Compound & Symmetry & System & Method & Result \\
\hline
YInSc$_{2}$Te$_{2}$ & P4mm & +1.6% isotropic strain within the (001) plane & LDA+SOC & density of states N(E) averaged over approximately E$_{F}$ ± 0.2 eV 0.977 states/eV per atom \\
Rb$_{2}$HgSe$_{2}$ & I4/mmm & - & sX-LDA & computed bandgap energy 2.04 eV \\